Computed values

| Formula | Symmetry | System | Method | Remark | Result |
|---|---|---|---|---|---|
| CaRu2S5O | Cm | - | DFT-LDA | - | electronic density of states near the Fermi level (within about 0.4 eV) 0.446 states/eV per atom |
| HfZr3TiN5 | I4mm | O substituting for N (next to 1 Hf, 1 Ti and 4 Zr), 20% O | r²SCAN | - | electronic density of states near the Fermi level (within about 0.4 eV) 0.364 states/eV per atom |
| TaTi5O12 | C2/m | neutral Ti vacancy (site 3 of 3), 36-atom cell | HSE | doubtful: the run may have ended in a false, metastable or unconverged electronic or spin state | electronic density of states near the Fermi level (within about 0.4 eV) 0.245 states/eV per atom |
| ZrTiPd14 | P4/mmm | neutral V_Pd center (site 5 of 5), 32-atom cell | GGA-PBEsol | - | electronic density of states near the Fermi level (within about 0.4 eV) 0.944 states/eV per atom |
| Ba2CuGe3 | Fmmm | neutral Cu-on-Ge antisite (site 1 of 2), 24-atom cell | HSE | - | electronic density of states near the Fermi level (within about 0.4 eV) 0.350 states/eV per atom |
| LaZrTaN3 | P21/m | P_N center (4-fold site), 1 in 12 | r²SCAN+SOC | - | electronic density of states near the Fermi level (within about 0.4 eV) 0.302 states/eV per atom |
| Ge5Si9C2 | Pmm2 | As_Ge center (next to 1 C), 1 in 20 | GGA-PBEsol | - | electronic density of states near the Fermi level (within about 0.4 eV) 0.101 states/eV per atom |
| HfCo4Ag | F-43m | neutral Ag_Hf center, 24-atom cell | HSE12s | - | electronic density of states near the Fermi level (within about 0.4 eV) 0.322 states/eV per atom; spin polarisation in the vicinity of the Fermi level -3.11 %; net magnetic moment of the simulation cell (spin only) 30.54 Bohr magnetons; largest on-site spin moment 2.192 Bohr magnetons |
| ZrTi2SnSe8 | C2/m | - | r²SCAN+D3(BJ) | - | electronic density of states near the Fermi level (within about 0.4 eV) 0.202 states/eV per atom |
| Ti8Al3 | C2/m | - | BEEF-vdW | - | electronic density of states near the Fermi level (within about 0.4 eV) 1.113 states/eV per atom |
| PtNiAgAl3 | P3m1 | neutral V_Pt center, 24-atom cell | r²SCAN+SOC | - | electronic density of states near the Fermi level (within about 0.4 eV) 0.347 states/eV per atom |
| TaWSSe3 | Cm | - | HSE06+D3(BJ) | - | electronic density of states near the Fermi level (within about 0.4 eV) 0.253 states/eV per atom |
| Sr2Pt4CuAl3 | P-4m2 | Zn substituting for Al (4-fold site), 1 in 12 | GGA-PBEsol | - | electronic density of states near the Fermi level (within about 0.4 eV) 0.441 states/eV per atom |
| Zr5InPb3 | P63/mcm | Na_Zr center (7-fold site), 1 in 20 | GGA-PBEsol | - | electronic density of states near the Fermi level (within about 0.4 eV) 0.714 states/eV per atom |
| YSc2N | R-3m | neutral V_Sc center, 36-atom cell | r²SCAN | - | electronic density of states near the Fermi level (within about 0.4 eV) 0.947 states/eV per atom |
| Hf4AuC2S | P-6m2 | B_C center, 1 in 8 | rev-vdW-DF2 | - | electronic density of states near the Fermi level (within about 0.4 eV) 0.433 states/eV per atom |
| Ti3AlC | R-3m | Mo_Al center, 1 in 7 | GGA-PBEsol | - | electronic density of states near the Fermi level (within about 0.4 eV) 0.609 states/eV per atom |
| La3Ru | Pnma | - | AM05 | - | electronic density of states near the Fermi level (within about 0.4 eV) 1.139 states/eV per atom |
| Rh4NiZnIn2 | P4/mmm | - | BEEF-vdW | - | electronic density of states near the Fermi level (within about 0.4 eV) 0.677 states/eV per atom; spin polarisation in the vicinity of the Fermi level -39.00 %; largest on-site spin moment 0.907 Bohr magnetons |
| Sc3BiSbTe | C2 | - | r²SCAN | - | electronic density of states near the Fermi level (within about 0.4 eV) 0.466 states/eV per atom; mixing energy relative to Sc3Sb2Te and Sc3Bi2Te in the C2/c structure 0.101 meV/atom |
| Cr3Ir | Pm-3n | Ag substituting for Ir, 1 in 8 | TPSS | - | electronic density of states near the Fermi level (within about 0.4 eV) 1.351 states/eV per atom |
| Ca2TiPt3Si4 | P-4m2 | neutral V_Si center (site 2 of 3), 40-atom cell | TPSS | - | electronic density of states near the Fermi level (within about 0.4 eV) 0.511 states/eV per atom |
| TaSnSSe3 | - | Bi_Se center (next to 1 Sn and 2 Ta) in a sheet, 16.7% Bi | WC | - | electronic density of states near the Fermi level (within about 0.4 eV) 0.279 states/eV per atom |
| In2CuMnS4 | I-42m | Zn substituting for In, 1 in 8 | HSE | doubtful: the cells may differ in a second way, such as a distortion that only some of them made, so their differences needn't come from the stated change | electronic density of states near the Fermi level (within about 0.4 eV) 0.110 states/eV per atom; spin polarisation in the vicinity of the Fermi level -20.97 %; net magnetic moment of the simulation cell (spin only) 19.66 Bohr magnetons |